DFT results

## AgCdGaTe3 in C2221, #20
DD-RSH-CAM with spin-orbit coupling results
calculated band gap: 1.37 eV

## Sc4Nb4(TeO4)(PO4)8(SO4)3 in P1, #1
an optimally tuned hybrid with spin-orbit coupling results
calculated band gap: 5.58 eV

## Ge2Te3 in P-3
hybrid DFT (HSE06) results
calculated band gap: 1.97 eV

## MgPSe2S in C2/m, #12
hybrid DFT (HSE06) results
calculated band gap: 3.13 eV

## inverse spinel Zn2SnO4 in P4322, #95
DFT (r2SCAN) results
calculated band gap: 2.00 eV

## Sr2Pt4P3 in I-4m2, #119
DFT (r2SCAN) results
calculated band gap: 0.00 eV

## Cu8Ga7SbO16 in C2/m
r2SCANh results
calculated band gap: 2.22 eV

## Ca2Ge in Pnma
r2SCANh results
calculated band gap: 0.97 eV